First-principles data

Task: estimate the r2SCAN+rVV10 result for the reaction Hf(NMe2)4 → Hf(NMe2)3* + NMe2* (dissociative adsorption) on TiN(100) surface without adsorbates (1.16 nm² supercell) (remark: not checked against measurements; its electronic state is in doubt).
Answer: adsorption energy before reaction (negative if bound) -3.03 eV, reaction energy (from the separated reactants to the product) -2.49 eV and reaction energy (from the separated reactants to the product, at the best site found) -2.55 eV

Q: What does r2SCAN-D4//PBE0-D3(BJ) give for the gas-phase reaction GeMe3(hmds) → GeMe3 + hmds (hmds: bis(trimethylsilyl)amido) (remark: not checked against measurements)?
A: The bond dissociation enthalpy at 298 K is 348.4 kJ/mol.